crystal, symmetry, case, functional, result
trigonal La5 O9 Y1, "P31m, #157", -, r2SCANh, computed widest gap near the Fermi level 5.123 eV; computed gap between filled and empty levels 5.123 eV
hexagonal La1 Rh6 Sn4, "P-6m2, #187", "Pb_Sn defect (9-fold site), 1 in 12", DFT (r2SCAN), substitution energy 1.32 eV